Computed values

## InAl$_{3}$Sb$_{4}$ [Pm$\bar{3}$m]
PET-OMat-S (machine-learned potential) results
formation energy from the elements: 0.10 eV atom⁻¹

## PtSnSe$_{3}$S, nanosheet
r2SCAN meta-GGA results
formation energy from the elements: -0.45 eV atom⁻¹

## NbMn [R-3m]
PET-OMat-S (machine-learned potential) results
formation energy from the elements: 0.29 eV atom⁻¹

## GaLiO$_{2}$ [I4$_{1}$/amd]
r2SCAN meta-GGA results
remark: doubtful: it includes the strain energy of another functional's geometry
formation energy from the elements: -2.19 eV atom⁻¹

## NbBiCl [P3m1]
SCAN results
remark: doubtful: it includes the strain energy of another functional's geometry
formation energy from the elements: -0.52 eV atom⁻¹

## ZnHg$_{3}$Se$_{2}$Te$_{2}$ [Pm]
r2SCAN meta-GGA results
remark: doubtful: it includes the strain energy of another functional's geometry
formation energy from the elements: -0.29 eV atom⁻¹

## spinel Rh$_{2}$NiS$_{4}$
DFT (PBE) results
formation energy from the elements: -0.47 eV atom⁻¹

## 2H-MoTe$_{2}$, nanosheet, 1 monolayer
PET-OMat-S (machine-learned potential) results
remark: doubtful: it includes the strain energy of another functional's geometry
formation energy from the elements: -0.28 eV atom⁻¹

## WMnCo$_{2}$P$_{2}$ [Pmn2$_{1}$]
DFT (PBE) results
formation energy from the elements: -0.53 eV atom⁻¹

## InNi$_{2}$Sb [Pmn2$_{1}$]
DFT-LDA results
remark: doubtful: it includes the strain energy of another functional's geometry
formation energy from the elements: -0.13 eV atom⁻¹

## Zn$_{3}$HgTe$_{4}$ [Cm]
r2SCAN meta-GGA results
formation energy from the elements: -0.45 eV atom⁻¹

## GeTiO$_{4}$ [Cmmm]
DFT-LDA results
remark: doubtful: it includes the strain energy of another functional's geometry
formation energy from the elements: -2.66 eV atom⁻¹

## AlInO$_{3}$ [P6$_{3}$/mmc]
DFT (PBEsol) results
formation energy from the elements: -2.33 eV atom⁻¹

## GaAlTe2 [P3m1]
PET-MAD-S 1.6+D3(BJ) (machine-learned potential) results
formation energy from the elements: -0.45 eV atom⁻¹

## TiHfZr$_{2}$Ba$_{4}$O$_{12}$ [I4mm]
rSCAN results
formation energy from the elements: -3.55 eV atom⁻¹

## WHfTi2O8 [P2]
r2SCAN meta-GGA results
remark: doubtful: it includes the strain energy of another functional's geometry
formation energy from the elements: -3.07 eV atom⁻¹